First-principles data

CaZn2N2 in P-3m1 by HSE06 hybrid DFT -> V/N 12 Å^3/atom
Zn₃₀OTe₂₄S₅ in C2, No. 5 by HSEsol -> V/N 26 Å^3/atom